Calculated properties

With r²SCAN + T-matrix and Boltzmann transport, we obtain for a substitutional P impurity at the Al site (PAl) in zincblende aluminum arsenide [F4̄3m, #216] (charge state +2, free-carrier scattering neglected) (remark: this method missed its lab check on dopants that give free carriers; the defect's scattering is probably a little low) a critical defect density nc for a 10% loss of lattice thermal conductivity (LTC) at room temperature of 1.1e+19 cm^-3 and a critical defect density nc for a 50% loss of lattice thermal conductivity (LTC) at room temperature of 1.7e+20 cm^-3.